{"formula": "tetragonal PbTiO3", "case": "-0.75% uniaxial strain along [110]", "xc": "SevenNet-l3i5+D3(BJ) (machine-learned potential)", "energy difference ΔE with respect to the unstrained lattice [meV/atom]": 0.298, "stress along the uniaxial loading direction (positive for tension) [GPa]": -0.903}
{"formula": "fluorite CeO2", "case": "+4.5% shear strain between [001] and [110]", "xc": "r²SCAN+D3(BJ)", "energy difference ΔE with respect to the unstrained lattice [meV/atom]": 4.854, "shear stress [GPa]": 2.602}
{"formula": "gahnite (ZnAl2O4)", "case": "-0.75% uniaxial strain along [111]", "xc": "mBEEF", "energy difference ΔE with respect to the unstrained lattice [meV/atom]": 0.710, "stress along the uniaxial loading direction (positive for tension) [GPa]": -2.753}
{"formula": "w-AlN", "case": "+0.5% uniaxial strain along [0001]", "xc": "r²SCAN", "energy difference ΔE with respect to the unstrained lattice [meV/atom]": 0.281, "stress along the uniaxial loading direction (positive for tension) [GPa]": 1.737}